DFT results

When InAlNbSe5 [C2] is calculated with r2SCAN+rVV10, the calculated energy gap is 0.3 eV.
When BiNiO2F [Cm, monoclinic] is calculated with HSE06+D3, the calculated energy gap is 3.4 eV.
When Ba3Zn3N4 [C2/m, monoclinic] is calculated with r²SCAN, the calculated energy gap is 0.2 eV.
When Cu4Ti3O8 [P2/m, monoclinic] is calculated with r²SCAN, the calculated energy gap is 1.1 eV.